Computed values

We ran r²SCAN ΔSCF on Zr on Al's site in alpha-Al2O3 (R-3c) (charge +1, atom: Al with 6 O at 1.81 to 2.01 Å, 2.9 Å from the defect) (remark: such values missed their lab check, which had only other elements) and found that its E_B(Al 2p) − E_B(Al 2p, perfect crystal) is 0.48 eV, its initial-state contribution to the Al 2p core-level shift relative to the perfect crystal is 0.51 eV and its final-state relaxation contribution to the Al 2p BE shift from the perfect-lattice value is -0.03 eV.

When an Al-on-N antisite in w-aluminum nitride (charge -2, atom: Al with 5 Al at 2.22 to 2.76 Å, part of the defect) is calculated with PBEsol ΔSCF on r²SCAN geometries (remark: such values missed their lab check, which had only other elements), the E_B(Al 2p) − E_B(Al 2p, perfect crystal) is -5.93 eV.

When an Al atom (bonded to 4 O at 1.72 to 1.92 Å; 2.7 Å from the defect's centre; 5.3 Å into the amorphous Al2O3 from the electrode's outer plane) at an O vacancy (3.8 Å into the amorphous Al2O3 from the electrode's outer plane) in a stack of amorphous Al2O3 between TiN(001) electrodes with 5.2 more O per nm² is calculated with r²SCAN ΔSCF (remark: atoms' shifts narrowly missed their lab check; one small model of the interface; the stack has a lower, rebuilt form; the frozen core made Al's shifts 12% off in test molecules), the Al 2p binding energy shift with respect to the same atom without the defect is 0.62 eV.

We ran PBEsol ΔSCF on HSE06 geometries on an Al atom (bonded to 4 O at 1.73 to 1.80 Å; 2.4 Å from the defect's centre; 0.9 Å into the amorphous Al2O3 from the interface) at interstitial H (charge +1; 0.4 Å into the amorphous Al2O3 from the interface) in a stack of amorphous Al2O3/amorphous SiO2 heterostructure (remark: atoms' shifts narrowly missed their lab check; one small model of the interface; the frozen core made Al's shifts 12% off in test molecules) and found that its Al 2p binding energy shift with respect to the same atom without the defect is 1.41 eV, its ΔE_B^initial(Al 2p) vs. the same atom without the defect is 1.39 eV and its final-state (screening) contribution to the Al 2p binding energy shift relative to the same atom in the defect-free structure is 0.02 eV.

We ran HSE06 ΔSCF on an Al atom (bonded to 4 N at 1.89 to 1.93 Å; 1.7 Å into the Al0.25Ga0.75N from the interface at the N face (000-1) of Al0.25Ga0.75N) in a stack of Al2O3/Al0.25Ga0.75N(0001) interface (remark: atoms' shifts narrowly missed their lab check; one small model of the interface; the glass has partly ordered; the frozen core made Al's shifts 12% off in test molecules) and found that its Al 2p core-electron binding energy shift (ΔCEBE), with the Al0.25Ga0.75N interior average set to zero is 0.12 eV.